r2SCAN+rVV10 predicts that tricarbonyl(trimethylenemethane)ruthenium adsorbed on H-terminated Ge(100)-(2×1), one H per surface dimer atom (1.28 nm² surface unit cell) has a shortest distance from the molecule's Ru to the surface's H of 3.31 Å.
r2SCAN+rVV10 predicts that bis(cyclopentadienyl)ruthenium adsorbed on NH2/H-terminated Si(100)-(2×1) (one of each per dimer, all NH2 on the same side of the dimer row) (1.18 nm² surface unit cell) has a shortest distance from the molecule's Ru to the surface's H of 2.75 Å.